Simulation summary

formula  space group  case  method  remark  result
bimolecular gas-phase insertion step SiCl$_2$ + HfCl$_4$ → Hf(SiCl$_3$)Cl$_3$  -  -  ωB97M-V//ωB97X-D3(BJ)  this method missed its lab check on transition metals' reaction enthalpies; the bond is only partly broken in the product  enthalpy of reaction at 298 K -31.3 kJ mol⁻¹; Gibbs free energy of reaction at 100 °C and 1 bar 28.2 kJ mol⁻¹; Gibbs free energy of reaction at 200 °C and 1 bar 45.2 kJ mol⁻¹; Gibbs free energy of reaction at 300 °C and 1 bar 62.0 kJ mol⁻¹; Gibbs free energy of reaction at 400 °C and 1 bar 78.8 kJ mol⁻¹
Co_Mo point defect in suspended monolayer 2H-MoTe$_2$  -  -  HSE06  the spin is unsure; may be a broken-symmetry spin state; such sites, shapes and spins missed their lab check  spin magnetic moment per supercell, charge state +1 0.0 Bohr magnetons; spin magnetic moment per supercell, charge state -1 2 Bohr magnetons
polar orthorhombic (Pca21) Hf0.5Zr0.5O2 with Si on 6.25% of the cation sites  -  stress-free, one quasi-random Hf15Zr15Si2O64 cell  HSE06  not checked against measurements; the polar phase is strongly distorted; the cell is held, and may deform if free  mean high-frequency relative permittivity 4.43
isolated neutral Cd–Lu atom pair  -  lowest electronic state found, positive if the Lu end is positive  scalar-relativistic r2SCAN  -  dipole moment μ at an interatomic distance of 0.9 Å 4.64 D; dipole moment μ at an interatomic distance of 1 Å 4.71 D; dipole moment μ at an interatomic distance of 1.1 Å 4.85 D; dipole moment μ at an interatomic distance of 1.2 Å 5.01 D; dipole moment μ at an interatomic distance of 1.3 Å 3.27 D; dipole moment μ at an interatomic distance of 1.4 Å 3.50 D
hexagonal HfCl$_3$  P6$_3$/mcm  -  RPBE//rev-vdW-DF2  not checked against measurements; has imaginary modes; open d shells are described poorly without a U  heat of formation at 298 K from solid hafnium and Cl$_2$ gas at 1 bar, with harmonic phonons -1.591 eV/atom
reaction Rh(EtCp)(chd)* + O* → Rh(cyclo[CH2CHCHCHCHCH])(EtCp)* + OH* on Rh(111)  -  chd: 1,3-cyclohexadiene  rev-vdW-DF2  this method missed its lab check  activation energy relative to the separately adsorbed reactants 1.18 eV
gaseous Si2H3  -  name: disilenyl radical  r2SCAN-D4//ωB97X-D3(BJ)  -  adiabatic IE 7.69 eV
a-Si$_3$N$_4$ with 4.3 NH$_2$/nm² and 4.3 NH/nm²  -  tetrakis(dimethylamido)titanium adsorbed, 1.16 nm² cell  ωB97M-V//r2SCAN+rVV10  not checked against measurements; one patch of a glass that a learned potential made; the slab has a lower form  energy of molecular adsorption, with negative values meaning bound -1.00 eV
a free-standing (001) film of 6 cation layers cut from tetragonal (P42/nmc) Hf0.5Zr0.5O2  -  indexed on a 3.6 × 3.6 × 5.2 Å cell, Hf and Zr in alternate planes, with 2 × (O replaced by NH) on each face per 26 Å² cell  PBEsol on r2SCAN+rVV10 geometries  not checked against measurements; it may have no barrier to the lower form; only metastable  γ$_{surf}$ (mean of both faces, relative to the crystal and free NH3 and H2O at 0 K) 2.75 J/m²; total energy referenced to the monoclinic (P21/c) bulk crystal and isolated NH$_3$ and H$_2$O at T = 0 K 839.8 meV per cation; ΔE per O → NH substitution vs. the bare slab (NH$_3$ in, H$_2$O out, negative if favorable) 1.083 eV
clean (0001) surface of ruthenium  -  reaction [C6H17NSi2]H* + Ru(EtCp)2 → [C6H17NSi2]Ru(EtCp)* + EtCpH (Ru(EtCp)2 = bis(ethylcyclopentadienyl)ruthenium) at a full inhibitor layer of hexamethyldisilazane (bound by SiMe3(NHSiMe3) → Si2C6H18N* + ½ H2; 1.9 per nm²), 1.57 nm² cell  r2SCAN+rVV10  -  partial charge of the reacting N atom at the transition state from Bader analysis -2.02 e; partial charge of the reacting H atom at the transition state from Bader analysis 0.30 e; partial charge of the reacting Ru atom at the transition state from Bader analysis 0.78 e; partial charge of the reacting C atom at the transition state from Bader analysis -0.15 e
the aqueous oxidation of the Ge-H bond of GeH2(SiH3)-H (a cluster model of SiGe) by H2O2  -  3 further explicit waters, etchant at 1 mol/L, one-step oxidation  PBE0-D3(BJ)/SMD//B3LYP-D4  this method missed its lab check; B3LYP-D4 and ωB97M-V disagree, so the saddle may be misplaced; ωB97M-V's barriers for Ge and SiGe are far above those from measured etch rates  Gibbs free energy barrier at 25 °C (largest rise from the reactants or any preceding minimum) 131.5 kJ mol⁻¹; log₁₀(k$_{TST}$/s⁻¹) per bond (25 °C, [etchant] = 1 M) -10.2
loss of the CF$_3$C(O)CC(CF$_3$)O ligand from adsorbed Ir(CF$_3$C(O)CC(CF$_3$)O)(CO)$_2$, giving Ir(CO)$_2$* + CF$_3$C(O)CC(CF$_3$)O*, on Ir(211)  -  -  harmonic transition-state theory on RPBE//rev-vdW-DF2  -  log10 of the forward rate constant in s⁻¹ at 200 °C 13.0; log10 of the forward rate constant in s⁻¹ at 300 °C 13.1; log10 of the forward rate constant in s⁻¹ at 400 °C 13.1; log10 of the reverse reaction rate per site in s⁻¹ at unit coverages and 300 °C 0.6